Q: What does OFR2 give for Rh substituting for Al (Rh_Al) in chalcopyrite AgAlS2 (space group I-42d) (1 in every 8 substituted)?
A: The calculated largest gap near EF is 0.584 eV and the calculated E_LUMO − E_HOMO is 0.000 eV.
Experimentally, undoped AgAlS2 (chalcopyrite, I-42d) has a band gap of 3.13 eV.